First-principles data

InGaZnO4 (amorphous, quench rate = 270 K/ps), Ga atom (bonded to 4 O; 2.97 Å from the defect) at interstitial H (charge -1; as H on metal; nearest metals Ga at 1.6 Å, Ga at 2.3 Å, In at 2.5 Å, Ga at 3.0 Å and Ga at 3.2 Å) by r2SCAN meta-GGA (remark: not checked against measurements; a learned potential made the glass; usually not the lowest form at this charge; without the cell's charged background, about 0.2 eV higher per unit of positive charge; with the core hole its sign may differ) => initial-state ΔBE(Ga 1s) vs. the Ga mean in the defect-free film 0.74 eV, Ga 1s binding energy shift without final-state effects, relative to the same atom in the absence of the defect 0.08 eV
Mo(CH3NCH2)(N(CH3)2)3 adsorbed on Si-terminated Mo5Si3(110) by r2SCAN+rVV10//rev-vdW-DF2 (remark: the same calculation in rev-vdW-DF2 missed its lab check) => formation energy referenced to solid Mo and gas-phase CH4, NH3 and H2 7.63 eV
bare TiN(100), reaction [C6H6N]* + Mo(C6H6)2 → [C6H6N]Mo(C6H6)* + C6H6 at a full inhibitor layer of aniline (bound by aniline → C6H6N* + ½ H2; 4.5 per nm²), less one molecule per cell,, 1.78 nm² cell by r2SCAN+rVV10 (remark: an unconfirmed saddle; other bonds change too) => reacting Mo···N separation at the transition state 2.54 Å, minimum reacting Mo-C separation at the transition state among 6 2.27 Å, longest of 6 reacting Mo–C distances in the TS geometry 2.68 Å
hydroxylated monoclinic ZrO2(-111), with 4.5 bridging OH per nm², reaction O-H* + Ru(EtCp)2 → O-Ru(EtCp)* + EtCpH (Ru(EtCp)2 = bis(ethylcyclopentadienyl)ruthenium) at a full inhibitor layer of acetylacetone (enol) (bound by Hacac + OH* → C5H7O2* + H2O; 3.0 per nm²), less one molecule per cell,, 1.33 nm² cell, gas at 10 Pa by transition-state theory on optB88-vdW//r2SCAN+rVV10 (remark: not checked against measurements; no saddle was found; the products lie above the transition state; the reference layer relaxed to a lower form; with estimated vibrations) => log10 of the fraction of impinging molecules that react at 250 °C -13.7
surface reaction SiClF(a) → SiF(a) + Cl(a) over NiSi(010) by non-spin-polarized r2SCAN+rVV10//rev-vdW-DF2 (remark: the same calculation in rev-vdW-DF2 missed its lab check; these minima needn't be the lowest) => forward activation energy from the local minimum immediately preceding the transition state 0.057 eV, reverse activation energy relative to the adjacent product-side local minimum 0.452 eV
amorphous SiO2 with 4.1 OH per nm², reaction O-H* + MoCl5 → O-MoCl4* + HCl at a full inhibitor layer of HCOOH (bound by HCOOH + OH* → CHO2* + H2O; 4.1 per nm²), less one molecule per cell,, 1.45 nm² cell by r2SCAN+rVV10 (remark: not checked against measurements; one patch of a glass that a learned potential made; the slab has a lower form) => ΔE‡ relative to the separated reactants 0.71 eV, ETS − EIS, with the adsorbed state as initial state (IS) 1.69 eV, change in transition-state energy due to the inhibitor (inhibited − uninhibited, most favorable site on each) 1.12 eV, reaction energy from the separated reactants to the adsorbed products -0.29 eV, reaction energy to the fully separated products, referenced to the separated reactants 0.11 eV
H2 adsorbed on β-Si3N4(0001) with 6.0 OH and 6.0 NH per nm², coverage 0.67 per nm², intact by r2SCAN+rVV10 (remark: not checked against measurements; the surface is metastable, as it has a lower form) => E_ads (negative for stable adsorption) -0.07 eV
α-AlF3(01-12) with one added AlF3 unit, 1.92 nm² cell by HSE06-D3(BJ)//r2SCAN+rVV10 => slab VBM vs. vacuum -11.13 eV, LUMO level of the slab relative to vacuum -3.02 eV
gaseous SiF3(Me-amd)⁻, doublet, anion of: (N,N'-dimethylacetamidinato)trifluorosilane by ωB97X-D3(BJ) (remark: the ion is at best metastable) => length of the shortest bond between central Si and ligand F 1.641 Å, largest Si–F separation between centre and ligand 1.678 Å, length of the shortest bond between central Si and ligand N 1.765 Å, largest Si–N separation between centre and ligand 1.853 Å, smallest F–Si–F bond angle 92 deg, largest F–Si–F bond angle 107 deg
CH2C(CH2)CH2O* → CH2C(CH2)CHO* + H* on Ru(0001) by harmonic transition-state theory on r2SCAN+rVV10//rev-vdW-DF2 (remark: the same calculation in rev-vdW-DF2 missed its lab check on barriers) => log10 k_fwd (s⁻¹) at 200 °C 9.0, log10 k_fwd (s⁻¹) at 300 °C 9.7, log10 k_fwd (s⁻¹) at 400 °C 10.3, log₁₀(k_−1/s⁻¹), reverse step, per site with θ = 1 for each reacting adsorbate, T = 300 °C 5.7
gaseous SiF2(NEtMe), name: (ethylmethylamido)difluorosilicon by ωB97M-V without VV10//ωB97X-D3(BJ) (remark: not checked against measurements) => orientationally averaged static electronic polarizability 11.4 Å3
bare Cu(110), butanethiol adsorbed, 1.08 nm² cell by rev-vdW-DF2//r2SCAN+rVV10 (remark: this method missed its lab check on desorption) => energy of molecular adsorption, with negative values meaning bound -1.06 eV
AlN(10-10) fully covered with Al-NH2 and N-H groups (one NH2 per top Al, one H per top N), N atom (in AlClH2N; bonded to 2 H and Al; accepting 2 H bonds from N, donating an H bond to N) of the adsorbed product of the step N-AlMeCl* + NH3 → N-AlCl(NH2)* + CH4 (earlier: AlMe2Cl monomer binds at N-H and loses Me as CH4), 1.08 nm⁻² coverage by HSE06 ΔSCF on r2SCAN+rVV10 geometries (remark: not checked against measurements; the product may have lower forms) => N 1s binding energy shift relative to N bonded to 3 H in gas-phase NH3 -3.65 eV
halite-structured GaN with a cation-site Zn occupancy of 4.17% and an anion-site O occupancy of 4.17%, σ = 0, single SQS configuration, Ga46Zn2N46O2 by r2SCAN+rVV10 => mean atomic charge of Ga from Bader analysis 1.77 e, mean atomic charge of Zn from Bader analysis 1.24 e, mean atomic charge of N from Bader analysis -1.76 e, mean atomic charge of O from Bader analysis -1.39 e
magnesium monoxide (Fm-3m, cubic), La_Mg, charge state +1 by HSE06 hybrid DFT => La self-force constant (same in all directions) 23.5 eV/Å²
V_O in a-Ga-Zn-O (Ga:Zn = 1:5), structure 2, 150 atoms per cell by HSE06 (relaxed in HSE06) + transition-state theory with r2SCAN prefactors (remark: a learned potential made the glass; not checked against measurements) => Ea of defect diffusion in charge state +2, 100–400 °C 1.74 eV, log₁₀(D₀ / cm² s⁻¹) for charge state +2, 100–400 °C -0.9
CHNH adsorbed on Si/Ti-terminated C54-TiSi2(131) (axes a < b < c) by rev-vdW-DF2 => N-H bond length of the adsorbed species 1.02 Å
distorted, bare (100) slab of cubic TaN, C atom (in C3H5O2; bonded to 2 H and 2 C) of reacted EtCOOH (split into C3H5O2 (on Ta) and H (on Ta)), 0.65 nm⁻² coverage by r2SCAN ΔSCF on r2SCAN+rVV10 geometries (remark: its lab check passed, but had no case like this; the thin slab distorts; the surface is metastable, as it has a lower form; the slab is probably too thin, so it may be 0.4 eV off; other products may be lower; the hole is probably overscreened in this small cell) => binding energy Eb of the carbon 1s level with respect to the Fermi energy after calibration to one experimental line 286.39 eV
the gas-phase dissociative electron attachment e⁻ + GaMe2(dmae) → GaMe2 + dmae⁻, dmae: 2-dimethylaminoethoxo by B2GP-PLYP-D3(BJ)//ωB97X-D3(BJ) (remark: not checked against measurements) => thermodynamic energy threshold E_thr at 0 K 3.10 eV
the gas-phase reaction Al(C2H5)2(dmap) → Al(C2H5)(dmap) + C2H5, dmap: 1-dimethylamino-2-propoxide by PBE0-D3(BJ) (remark: not checked against measurements) => enthalpy of reaction at 298 K 320.6 kJ mol⁻¹, reaction entropy at 298 K and 1 bar 196 J/(mol K)
reaction SnBr2I(g) → SnBr2(g) + I(g) by PBE0-D3(BJ)//ωB97X-D3(BJ) (remark: not checked against measurements) => bond dissociation energy at 0 K 1.00 eV
α-quartz germanium(IV) oxide (P3121, trigonal), V_Ge, charge -3, spin 1/2, about C1 symmetry, nucleus: O with 2 Ge at 1.74 to 1.91 Å, part of the defect, 3.72 Å from the atom with the most spin by HSE06 hybrid DFT (remark: this charge is never the stable one) => a_iso(¹⁷O) -0.01 MHz, axial component of the ¹⁷O hyperfine tensor, (A∥ − A_iso)/2 -0.23 MHz, ¹⁷O quadrupolar coupling constant CQ -5.99 MHz, electric field gradient asymmetry parameter 0.82, local spin population from Voronoi analysis 0.000 electrons
amorphous WO3 with an OH density of 4.1 nm⁻², as a model of native W oxide, reaction butanal → C4H7O* + H* (by C-H scission), cell footprint 1.46 nm² by rev-vdW-DF2//r2SCAN+rVV10 (remark: r2SCAN+rVV10 missed its lab check on barriers; a higher saddle may lie on the way; an unconfirmed saddle; its electronic state is in doubt; one patch of a glass that a learned potential made) => ETS − EIS, with the adsorbed state as initial state (IS) 2.29 eV, ΔE‡ relative to the separated reactants 1.30 eV
bare Mo(110), O atom (in C10H14CuO4; bonded to C and Cu, and to Mo of the surface) of the adsorbed product of the step Cu(acac)2 → Cu(acac)* + acac*, coverage 0.89 per nm² by r2SCAN ΔSCF on r2SCAN+rVV10 geometries (remark: not checked against measurements; the product may have lower forms) => O 1s BE shift from O with 2 bonded H neighbors in H2O vapor (WF of the adsorbate-free surface added) -3.95 eV, initial-state contribution to ΔCEBE(O 1s) w.r.t. O bonded to 2 H in an isolated H2O molecule, with the work function φ of the adsorbate-free slab added 1.34 eV, relaxation contribution to the O 1s chemical shift relative to O bonded to 2 H in the free H2O molecule, after addition of the adsorbate-free substrate's work function -5.29 eV
dissociative electron attachment to gas-phase BH2(OH2) yielding H⁻ and BH(OH2) by B2GP-PLYP-D3(BJ)//ωB97X-D3(BJ) (remark: not checked against measurements; a structure keeps a stray imaginary mode; the neutral has a lower form) => thermodynamic energy threshold E_thr at 0 K 3.30 eV
vanadium aluminium carbide (P63/mmc, hexagonal), Co diffusion by exchange with a vacancy, occupying the Al lattice site, associated with a missing Al atom by r2SCAN meta-GGA => μ(Co) in the lowest-energy state 1.82 μB, relaxation volume Ω_rel of the lowest-energy state -2.8 Å3, closest Co-V contact in the lowest-energy structure 2.71 Å, closest Co-Al contact in the lowest-energy structure 2.79 Å
vacant O site in a stack of non-crystalline Al2O3 between W(110) contacts, 1.4 angstrom from the electrode's outer atomic plane at interface no. 1, bonding partners 1 Al and 3 W, 8.8×10¹³ per square centimetre by HSE06 hybrid DFT (remark: one site in one model; another form of the defect shifts it differently; only its sign was checked against measurements) => change in the barrier to electrons at the gate electrode (positive when the effective work function goes up) -0.35 eV
Cu2O(100) with bridging OH at an areal density of 5.6/nm², standing in for copper's native oxide, reaction [C4H9S]* + Ru(tmm)(CO)3 → [C4H9S]Ru(tmm)(CO)2* + CO (Ru(tmm)(CO)3 = tricarbonyl(trimethylenemethane)ruthenium) at a full inhibitor layer of butanethiol (bound by BuSH + OH* → C4H9S* + H2O; 5.6 per nm²), 1.43 nm² slab cell, gas phase at 10 Pa by transition-state theory on optB88-vdW//r2SCAN+rVV10 (remark: not checked against measurements; from a constrained structure, not a true saddle; the final products' energy is unknown; with estimated vibrations) => log10 of the site-normalised net rate (s⁻¹) at 150 °C, parallel reactions not considered -72.8, log10 of the site-normalised net rate (s⁻¹) at 250 °C, parallel reactions not considered -59.0, log10 of the site-normalised net rate (s⁻¹) at 350 °C, parallel reactions not considered -49.7
B-doped wurtzite AlN with B on 8.33% of cation sites, confined to alternate (0001) planes, unstressed, Al44B4N48 simulation cell, polarization switching of 48 f.u. along the lowest unconstrained path identified by r2SCAN meta-GGA (remark: not checked against measurements) => energy barrier to polarisation reversal, ΔEb 81.2 meV per formula unit
diamond cubic Si (Fd-3m), Re on Si's site, charge 0, spin 1/2, about D2d symmetry, nucleus: Re with 4 Si at 2.37 Å, part of the defect and with the most spin by DD-PBE0 on HSE06 geometries (remark: a mean over unlike nuclei or directions) => local spin population from Voronoi analysis 0.751 electrons
Σ17 (334)/[1-10] symmetrical tilt boundary in FCC Ag by r2SCAN meta-GGA (remark: a lower structure may exist; may depend on the cell's size) => r_void,max (void center to nearest nucleus) 2.20 Å
bare InP(001)(2×4) mixed-dimer surface, reaction AsH3(g) → AsH2* + H* (dissociative adsorption; AsH2 goes to the In atom and H to the P atom) at the two atoms of one dimer (bare In and bare P), cell cross-section 2.77 nm² parallel to the surface by ωB97M-V//r2SCAN+rVV10 (remark: r2SCAN+rVV10 missed its lab check on barriers) => surface reaction barrier from the adsorbed reactant, E_act 1.12 eV, ΔETS with reactants at infinite separation as reference 0.60 eV, reverse reaction barrier 1.68 eV